GLLB-SC run on Pb2SeSnTe2 [Imm2, No. 44] (remark: doubtful) finished: hole effective mass (harmonic mean over directions) = 0.487 m0
rev-vdW-DF2 run on Sn2OF2 [C2/m], -1% biaxial strain in the (001) plane (remark: doubtful: the k-points may have missed a band edge, or a crossing of bands) finished: hole effective mass (harmonic mean over directions) = 0.681 m0
DFT (PBEsol) run on AsAu2Na4Sb [Amm2, No. 38], +1.5% biaxial strain parallel to (100), zero out-of-plane strain finished: hole effective mass (harmonic mean over directions) = 0.292 m0
r2SCAN+D3(BJ)-ATM run on minrecordite C2CaO6Zn finished: hole effective mass (harmonic mean over directions) = 2.259 m0